[transition-state theory on ωB97M-V//r2SCAN+rVV10] amorphous SiO2 with 4.1 OH per nm², pentakis(dimethylamido)tantalum adsorbed on a full inhibitor layer of (dimethylamino)trimethylsilane (bound by SiMe3(NMe2) + H* → SiC3H9* + C2H7N; 2.8 per nm²), less one molecule per cell,, 1.45 nm² cell (remark: not checked against measurements; one patch of a glass that a learned potential made; the slab has a lower form; with estimated vibrations): log10 of the rate coefficient for molecular desorption in s⁻¹ at 150 °C = 11.2, log10 of the rate coefficient for molecular desorption in s⁻¹ at 250 °C = 12.8